Simulation summary

| compound | symmetry | functional | hyperbolic bandwidth [eV] | ⟨ε_2^inter⟩ (800–2500 nm) |
|---|---|---|---|---|
| AgGaAl | I4mm | r²SCAN | 0.00 | 48 |
| TaNb3Mo | P-1 | r²SCAN | 0.00 | 35 |
| intermetallic La2MgZr | P4/mmm | r²SCAN | 0.00 | 50 |
| intermetallic La2PdAu | P21/m | r²SCAN | 0.00 | 26 |
| calcium rhodium palladium germanide Ca2Rh3PdGe4 | P-4m2 | r²SCAN | 0.00 | 48 |
| intermetallic La3Rh2Ga3 | P-62m | r²SCAN | 0.00 | 39 |
| yttrium nickel platinum silicide Y2NiPt3Si4 | P-4m2 | r²SCAN | 0.00 | 25 |
| barium zinc arsenide BaZnAs2 | I4/mmm | r2SCAN+rVV10 | 1.40 | 5.2 |
| intermetallic CaRhGa | Pnma | r²SCAN | 0.00 | 33 |
| Ag1 F1 S1 | P-1 | r²SCAN | 1.28 | 13 |
| In8GaSn6 | R-3 | r²SCAN | 0.00 | 103 |
| Ir2In3 | Immm | r²SCAN | 0.00 | 32 |